Calculated properties

According to r²SCAN, Sc2GeS (R-3m) has a rigidity modulus of 52 GPa and a modulus of elasticity of 129 GPa.